DFT results

| formula | space group | method | vib. free energy (50 K) [meV/atom] | vib. free energy (100 K) [meV/atom] | vib. free energy (200 K) [meV/atom] | vib. free energy (298 K) [meV/atom] | vib. free energy (600 K) [meV/atom] | vib. free energy (1000 K) [meV/atom] |
|---|---|---|---|---|---|---|---|---|
| CaYAgTe2Se | Cmcm | r²SCAN+rVV10 | 20 | 13 | -14 | -54 | -218 | -496 |
| Rb2P3 | Fmmm | r²SCAN+rVV10 | 32 | 25 | 1 | -34 | -182 | -438 |
| BaPtV2O8 | P-3 | r²SCAN | 73 | 71 | 60 | 42 | -48 | -221 |
| Ag2AlTe3 | Cc | r²SCAN+rVV10 | 21 | 13 | -16 | -57 | -225 | -508 |
| Ba2P7I | P21/m | r²SCAN+rVV10 | 40 | 35 | 16 | -13 | -142 | -371 |
| lanthanum phosphate | Cmcm | r²SCAN | 84 | 82 | 73 | 57 | -26 | -187 |
| La2ZrS5 | Pnma | r²SCAN | 35 | 32 | 16 | -11 | -135 | -359 |
| Fe6AlGe | P4/mmm | r²SCAN | 41 | 39 | 26 | 3 | -107 | -313 |
| Cs2Mo3O10 | C2/c | r²SCAN | 65 | 60 | 44 | 20 | -90 | -291 |
| Cu6SnWSe8 | F-43m | r²SCAN | 27 | 22 | 0.0 | -33 | -179 | -431 |
| CsLiCl2 | P4/nmm | r²SCAN+rVV10 | 26 | 20 | -4 | -39 | -191 | -452 |
| Fr4Br3Cl | Pm-3m | r²SCAN+rVV10 | 6 | -8 | -52 | -109 | -329 | -680 |
| Na6CoSe4 | P63mc | r²SCAN | 25 | 20 | -3 | -37 | -184 | -440 |
| NaBiCu2F8 | I422 | r²SCAN | 45 | 42 | 28 | 4 | -109 | -317 |
| ZnVSiO5 | P-1 | r²SCAN+U | 82 | 80 | 73 | 59 | -16 | -168 |
| CuBO2 | I-42d | r²SCAN | 92 | 91 | 83 | 69 | -4 | -151 |